r2SCAN + SOC run on Sb2OSe2 [C2/m, No. 12], electrons (remark: The undoped crystal's own electrons and holes change the coefficient by 10 μV/K or more up to 10¹⁸ per cm³ at 900 K, and the second set's often at heavier doping and lower temperature too. Those values hang on the gap, and on giving electrons and holes the same relaxation time. r2SCAN usually makes a gap too narrow. HSE06 gives these bands a gap of 1.35 eV) finished: thermoelectric power (TEP) at 600 K with doping of 1e+18 per cubic centimetre = -608 uV/K, thermoelectric power (TEP) at 600 K with doping of 1e+19 per cubic centimetre = -410 uV/K, thermoelectric power (TEP) at 600 K with doping of 1e+20 per cubic centimetre = -214 uV/K, thermoelectric power (TEP) at 600 K with doping of 1e+21 per cubic centimetre = -32 uV/K
r2SCAN + SOC run on SbSe [Imm2, No. 44], holes (remark: The undoped crystal's own electrons and holes change the coefficient by 10 μV/K or more up to 10²⁰ per cm³ at 300 K, up to 10²⁰ at 600 K and up to 10²⁰ at 900 K, and the second set's often at heavier doping and lower temperature too. Those values, of which some even have their sign reversed, hang on the overlap, and on giving electrons and holes the same relaxation time. r2SCAN can close a real gap. HSE06 gives these bands a gap of 0.02 eV) finished: largest ratio of power factor to scattering time at 300 K with a thermopower of at least 100 μV/K in magnitude = 14 ×10¹⁰ W/(m K² s), largest ratio of power factor to scattering time at 600 K with a thermopower of at least 100 μV/K in magnitude = 54 ×10¹⁰ W/(m K² s)